Calculated properties

With transition-state theory on HSE06-D3(BJ)//r²SCAN+rVV10, we obtain for the reaction O-H* + Hf(NO3)4 → O-Hf(NO3)3* + HNO3 at a full inhibitor layer of butanethiol (bound by BuSH + OH* → C4H9S* + H2O; 3.3 per nm²), less one molecule per cell, on amorphous HfO2 surface with an OH density of 6.7 nm⁻² (10 Pa gas pressure, 1.19 nm² cell) (remark: not checked against measurements; a higher saddle may lie on the way; an unconfirmed saddle; one patch of a glass that a learned potential made; with estimated vibrations) a log10(r_net / s⁻¹) per site at 150 °C, competing reactions neglected of 4.1, a log10(r_net / s⁻¹) per site at 250 °C, competing reactions neglected of 4.0 and a log10(r_net / s⁻¹) per site at 350 °C, competing reactions neglected of 4.0.

Calculations on the reaction O-[C10H23Si]* + HfCp(NMe2)3 → O-Hf(C5H5)(NMe2)2* + [C10H23Si]NMe2 (HfCp(NMe2)3 = (cyclopentadienyl)tris(dimethylamido)hafnium) at a full inhibitor layer of (dimethylamino)dimethyl(octyl)silane (bound by SiMe2(nOct)(NMe2) + H* → SiC10H23* + C2H7N; 2.8 per nm²), less one molecule per cell, on amorphous SiO2 surface with an OH density of 4.1 nm⁻² (10 Pa gas pressure, 1.45 nm² cell) with transition-state theory on ωB97M-V//r²SCAN+rVV10 (remark: not checked against measurements; one patch of a glass that a learned potential made; the reference layer relaxed to a lower form; the slab has a lower form; with estimated vibrations) yield a log10(r_net / s⁻¹) per site at 150 °C, competing reactions neglected of -26.2, a log10(r_net / s⁻¹) per site at 250 °C, competing reactions neglected of -22.4 and a log10(r_net / s⁻¹) per site at 350 °C, competing reactions neglected of -19.7.

Calculations on the reaction TiBr4 → TiBr3* + Br* on bare TiN(100) (1.16 nm² cell, gas at 10 Pa) with transition-state theory on optB88-vdW//r²SCAN+rVV10 (remark: r2SCAN+rVV10 missed its lab check on sticking probabilities; the product can fall back, so it assumes a further step that takes 1 s) yield a log10(r_net / s⁻¹) per site at 150 °C, competing reactions neglected of -9.1, a log10(r_net / s⁻¹) per site at 250 °C, competing reactions neglected of -7.2, a log10(r_net / s⁻¹) per site at 350 °C, competing reactions neglected of -5.8 and a log10(r_net / s⁻¹) per site at 450 °C, competing reactions neglected of -4.8.

Calculations on the reaction Ru(EtCp)(dmpd) → C14H19Ru* + H* (by C-H scission; Ru(EtCp)(dmpd) = (2,4-dimethylpentadienyl)(ethylcyclopentadienyl)ruthenium) at a full inhibitor layer of 3-hexyne (bound by hexyne → C6H9* + ½ H2; 2.7 per nm²), less one molecule per cell, on clean (111) surface of copper (10 Pa gas pressure, 1.48 nm² cell) with transition-state theory on r²SCAN+rVV10 (remark: not checked against measurements; an unconfirmed saddle; assumes that the H is carried off; the inhibitors move aside, over an unknown barrier; with estimated vibrations) yield a log10(r_net / s⁻¹) per site at 150 °C, competing reactions neglected of -7.2, a log10(r_net / s⁻¹) per site at 250 °C, competing reactions neglected of -6.0 and a log10(r_net / s⁻¹) per site at 350 °C, competing reactions neglected of -5.2.

Calculations on the reaction HfCl4 → HfCl3* + Cl* at a full inhibitor layer of trimethoxy(propyl)silane (bound by Si(nPr)(OMe)3 → SiC6H15O3* + ½ H2; 1.9 per nm²) on bare Ru(0001) (1.57 nm² cell, gas at 10 Pa) with transition-state theory on optB88-vdW//r²SCAN+rVV10 (remark: not checked against measurements; from a constrained structure, not a true saddle; the inhibitors move aside, over an unknown barrier; the top may be a constrained point on the way into the layer; with estimated vibrations) yield a log10(r_net / s⁻¹) per site at 250 °C, competing reactions neglected of -0.1 and a log10(r_net / s⁻¹) per site at 350 °C, competing reactions neglected of -0.5.

With transition-state theory on rev-vdW-DF2//r²SCAN+rVV10, we obtain for the reaction HfCl4 → HfCl3* + Cl* at a full inhibitor layer of (tert-butyl)(dimethylamino)dimethylsilane (bound by SiMe2(tBu)(NMe2) → SiC8H20N* + ½ H2; 2.0 per nm²), less one molecule per cell, on bare W(110) (1.48 nm² cell, gas at 10 Pa) (remark: not checked against measurements; the product can fall back, so it assumes a further step that takes 1 s; with estimated vibrations) a log10(r_net / s⁻¹) per site at 150 °C, competing reactions neglected of -4.5, a log10(r_net / s⁻¹) per site at 250 °C, competing reactions neglected of -3.6 and a log10(r_net / s⁻¹) per site at 350 °C, competing reactions neglected of -2.9.